DFT results

* Rb3CeBi2Te6 (#12): r²SCAN+rVV10 mean atoms-in-molecules (AIM) charge on Rb 0.77 e, mean atoms-in-molecules (AIM) charge on Ce 1.72 e, mean atoms-in-molecules (AIM) charge on Bi 0.91 e, mean atoms-in-molecules (AIM) charge on Te -0.98 e
* CuInSeS (#9): r²SCAN mean atoms-in-molecules (AIM) charge on Cu 0.48 e, mean atoms-in-molecules (AIM) charge on In 1.20 e, mean atoms-in-molecules (AIM) charge on Se -0.77 e, mean atoms-in-molecules (AIM) charge on S -0.91 e
* W2FeIr9 (#123): r²SCAN mean atoms-in-molecules (AIM) charge on W 1.38 e, mean atoms-in-molecules (AIM) charge on Fe 0.94 e, mean atoms-in-molecules (AIM) charge on Ir -0.41 e
* La2Cu3Si3 (Amm2): r²SCAN mean atoms-in-molecules (AIM) charge on La 1.52 e, mean atoms-in-molecules (AIM) charge on Cu -0.38 e, mean atoms-in-molecules (AIM) charge on Si -0.64 e
* Y2PdPt (#31): r²SCAN mean atoms-in-molecules (AIM) charge on Y 1.69 e, mean atoms-in-molecules (AIM) charge on Pd -1.46 e, mean atoms-in-molecules (AIM) charge on Pt -1.93 e
* YHfIn6 (#123): r²SCAN mean atoms-in-molecules (AIM) charge on Y 1.46 e, mean atoms-in-molecules (AIM) charge on Hf 1.11 e, mean atoms-in-molecules (AIM) charge on In -0.43 e
* Bi2MgS4 (R-3m): r²SCAN+rVV10 mean atoms-in-molecules (AIM) charge on Bi 1.32 e, mean atoms-in-molecules (AIM) charge on Mg 1.70 e, mean atoms-in-molecules (AIM) charge on S -1.09 e
* Ca2MnAs2 (Ibam): r²SCAN mean atoms-in-molecules (AIM) charge on Ca 1.43 e, mean atoms-in-molecules (AIM) charge on Mn 0.66 e, mean atoms-in-molecules (AIM) charge on As -1.76 e